DFT results

formula; symmetry; system; method; remark; result
vanadium aluminum carbide; P63/mmc; Ti diffusing by the vacancy mechanism, substitutional on the Al site, paired with V_Al; DFT-r2SCAN; not checked against measurements; vacancy–solute binding energy, positive for attraction -0.01 eV
α-cristobalite SiO2(101) with 4.9 single silanols per nm²; -; etch step (*O)3SiF + Cl2(g) → (*O)2SiClF + *OCl (Cl2 breaking the Si-O back bond), 1.63 nm² cell; HSE06-D3(BJ)//r2SCAN+rVV10 with a ωB97M-V cluster correction; not checked against measurements; "adsorption energy of the pre-reaction complex (negative if exothermic) -0.35 eV; product energy minus the sum of the isolated reactant energies 1.93 eV"
alpha-Al2O3; R-3c; Zn on Al's site next to Zr on Al's site, charge -1, spin 1/2, about C1 symmetry, nucleus: O with 2 Al at 1.78 to 1.88 Å, 1 Zn at 1.95 Å and 1 Zr at 2.14 Å, 2.14 Å from the atom with the most spin; r2SCAN on HSE06 geometries; in a test radical the isotropic part was over 25% off the all-electron value; "isotropic ¹⁷O HFCC -13.0 MHz; A_dip(¹⁷O) (A∥ = A_iso + 2A_dip) -3.61 MHz"
non-crystalline Ga2O3; -; "O atom (bonded to 3 Ga; 3.68 Å from the defect) at interstitial H (charge -1; as H on metal; nearest metals Ga at 1.6 Å, Ga at 2.0 Å, Ga at 2.7 Å, Ga at 2.9 Å and Ga at 2.9 Å)"; DFT-r2SCAN; "such values missed their lab check; a learned potential made the glass; usually not the lowest form at this charge"; "NQCC C_Q for ¹⁷O 5.96 MHz; ηQ 0.36"
amorphous indium gallium zinc oxide with an atomic ratio of In:Ga:Zn = 10:1:1; -; In atom (bonded to 5 O at 2.01 to 2.31 Å), pristine, quenched model 5; HSE06 on r2SCAN geometries; "such values missed their lab check, which had only other elements; a learned potential made the glass"; ¹¹⁵In C_Q -342 MHz
monoclinic HfO2; P21/c; C on O's site next to interstitial Cu, charge 0, spin 1/2, on the O site with 4 Hf at a mean 2.20 Å, about C1 symmetry, nucleus: O with 4 Hf at 2.11 to 2.27 Å, 2.73 Å from the atom with the most spin; PBEsol on HSE06 geometries; -; "isotropic ¹⁷O HFCC -7.48 MHz; A_dip(¹⁷O) (A∥ = A_iso + 2A_dip) -3.09 MHz; ¹⁷O CQ 0.65 MHz; ∫(ρ↑ − ρ↓) dV over the atom's Voronoi cell 0.021 electrons"
cluster of 2 Zn atoms on the clean (100) surface of distorted cubic TaN; -; minimum-energy configuration found, non-reacted with the surface; r2SCAN+rVV10; "this method missed its lab check; the slab's magnetism may be an artefact; a soft, vacancy-free slab, unlike the real crystal"; "island binding energy per atom with respect to well-separated adatoms (> 0 if bound) 0.16 eV; E_(N−1) + E1 − EN (adsorbed clusters and isolated adatom) 0.31 eV; excess energy per atom relative to the bulk metal 0.72 eV; average energy per atom needed to remove all atoms of the cluster from the surface to vacuum as free atoms 0.96 eV"
hydroxylated (0001) surface of hexagonal La2O3 with 10.0 OH groups per square nanometer; -; "band of the bend of OH bonded to three La (the highest in wavenumber of 4 such; one mode per cell) at the reacting site before the step O-H* + HfCl4 → O-HfCl3* + HCl, simulation cell of 1.2 nm²"; r2SCAN+rVV10; "such values missed their lab check in r2SCAN+rVV10; one of several forms of this termination"; "vibrational frequency in the harmonic approximation 736 cm⁻¹; harmonic frequency with H replaced by D 531 cm⁻¹"
amorphous indium gallium zinc oxide with an atomic ratio of In:Ga:Zn = 1:1:2; -; H on metal at interstitial H (charge -1); DFT-r2SCAN; "such values missed their lab check, which had only other elements; a learned potential made the glass; some sites include a lasting rearrangement of the glass; most sites probably have a lower form"; "average of abs(C_Q) for hydrogen-2 over the 10 sites where it is bound to 1 In and 1 Zn 0.062 MHz; magnitude of the ²H quadrupole coupling constant C_Q (e²qQ/h), mean of 7 sites bonded to 2 Zn 0.044 MHz"
amorphous In-Ga-Zn oxide (In:Ga:Zn = 1:2:1); -; "O atom (of a hydroxyl; neighbours Ga at 1.99 Å (which has 5 O), Zn at 2.25 Å (4 O), In at 2.28 Å (6 O); H at 1.003 Å; 1.0 Å from the defect) at interstitial H (charge +1; as a hydroxyl; nearest metals Zn at 2.3 Å, In at 2.4 Å, Ga at 2.6 Å, In at 2.6 Å and Ga at 2.8 Å)"; DFT-r2SCAN; "such values missed their lab check; a learned potential made the glass"; "NQCC C_Q for ¹⁷O -4.49 MHz; ηQ 0.68"
Si3Ge (P-4m2) with V on 2.08% of the Si sites (7.5×10²⁰ cm⁻³); -; ordered alloy, periodic array of neutral dopants, site beside 2 Si and 2 Ge, at the undoped r2SCAN lattice, site symmetry mm2, no spin-orbit coupling; TASK on r2SCAN geometries; "not checked against measurements; another form is close in energy, and other methods may prefer it"; calculated change in the gap between the host-like VBM and CBM on doping 0.243 eV
germanium; -; V_Ge-As_Ge complex, at the measured lattice, charge 0, spin 1/2, about Cs symmetry, nucleus: Ge with 3 Ge at 2.47 to 2.55 Å, 3.52 Å from the atom with the most spin, mean of 2 alike; DD-PBE0 on HSE06 geometries; "probably depends on the cell's size; sensitive to the k-mesh; the isotropic part lacks core polarization"; "⁷³Ge Fermi contact hyperfine interaction -28.4 MHz; anisotropic ⁷³Ge hyperfine coupling constant b (A∥ = a + 2b) -1.74 MHz"
amorphous indium gallium zinc oxide with an atomic ratio of In:Ga:Zn = 1:4:1; -; O atom (bonded to 3 Ga at 1.84 to 2.00 Å), pristine, quenched model 3; DFT-r2SCAN; "such values missed their lab check; a learned potential made the glass"; "NQCC C_Q for ¹⁷O 5.28 MHz; ηQ 0.50"
reaction RuCp2* → Ru(cyclo[CCHCHCHCH])(Cp)* + H* on Ru(10-15) precovered with 8.9 NH per nm²; -; A = 1.69 nm²; harmonic transition-state theory on rev-vdW-DF2; "this method missed its lab check on clean surfaces' barriers; may be too fast, as any rise to the separated fragments isn't counted"; "log10 of the rate constant of the forward reaction in s⁻¹ at 200 °C 7.4; log10 of the rate constant of the forward reaction in s⁻¹ at 300 °C 8.3; log10 of the rate constant of the forward reaction in s⁻¹ at 400 °C 9.0"
clean Mo(110) surface; -; band of the antisymmetric C-H stretch of CH3 bonded to Al (2 modes per cell) at the reacting site after the step AlMe3 → AlMe2* + Me*, simulation cell of 1.1 nm²; rev-vdW-DF2; the product may have lower forms; avg. bond length (stretching bonds) 1.103 angstrom
aqueous-phase Si–H bond scission by H2O with NH3 assistance in the Si model cluster Si(SiH3)(OH)2-H; -; 3 additional explicit water molecules, 1 M etchant, associative mechanism; r2SCAN-D4/SMD//B3LYP-D4; this method missed its lab check; "Gibbs free energy of the reactant complex relative to the separated reactants at 25 °C 1.6 kJ mol⁻¹; ΔG_TS1 referenced to the separate reactants (Si–O bond making and H transfer, T = 25 °C) 39.7 kJ mol⁻¹; ΔG of the adduct intermediate with respect to the separate reactants at 25 °C 34.4 kJ mol⁻¹; G_rel of the second TS (Si–H bond rupture with H transfer, 25 °C, zero at the isolated reactants) 44.9 kJ mol⁻¹; free energy of the product complex with respect to the isolated reactants at 25 °C -87.6 kJ mol⁻¹"